Computed values

| Compound | Space group | Case | Method | Remark | Result |
|---|---|---|---|---|---|
| HfZrO4 | Pc | La on Hf's site, polar orthorhombic phase, Hf and Zr in alternate (001) planes, charge +2, spin 3/2, about C1 symmetry, nucleus: Zr with 7 O at 2.03 to 2.28 Å, 8.26 Å from the atom with the most spin | PBEsol on HSE06 geometries | a lower, rearranged state exists; the defect's images may have set the spin's place | ⁹¹Zr quadrupole coupling constant C$_{Q}$ 22.5 MHz; spin-up minus spin-down electron count in the atom's Voronoi cell 0.008 electrons |
| monoclinic ZrO$_{2}$ | - | $\mathrm{Si_{Zr}}$–$\mathrm{C_{O}}$ center, charge +3, spin 1/2, on the O site with 3 Zr at a mean 2.09 Å, about C1 symmetry, nucleus: Zr with 7 O at 2.05 to 2.46 Å, 3.21 Å from the atom with the most spin | PBEsol on HSE06 geometries | - | ⁹¹Zr quadrupole coupling constant C$_{Q}$ -37.4 MHz; spin-up minus spin-down electron count in the atom's Voronoi cell 0.017 electrons |
| ZrSiO$_{4}$ | #141 | $\mathrm{Vac_{O}}$–$\mathrm{Al_{Si}}$ center, charge 0, spin 1/2, about Cs symmetry, nucleus: Zr with 7 O at 2.09 to 2.23 Å, 3.07 Å from the atom with the most spin | PBEsol on HSE06 geometries | - | ⁹¹Zr quadrupole coupling constant C$_{Q}$ -36.1 MHz; spin-up minus spin-down electron count in the atom's Voronoi cell 0.118 electrons |
| wurtzite AlN | P63mc | Zr on Al's site next to Zr on Al's site, charge -1, spin 1/2, about Cs symmetry, nucleus: Zr with 5 N at 2.11 to 2.62 Å, part of the defect and with the most spin | r²SCAN on HSE06 geometries | not checked against measurements | ⁹¹Zr quadrupole coupling constant C$_{Q}$ 29.1 MHz |
| ferroelectric orthorhombic HfO$_{2}$ | - | $\mathrm{Zr_{Hf}}$–$\mathrm{Y_{Hf}}$ center, charge 0, spin 1/2, about C1 symmetry, nucleus: Zr with 7 O at 2.04 to 2.25 Å, part of the defect, 4.38 Å from the atom with the most spin | DD-PBE0 on HSE06 geometries | the electron may be partly the host's own; the sign means little, as η is near 1 | ⁹¹Zr quadrupole coupling constant C$_{Q}$ -16.8 MHz |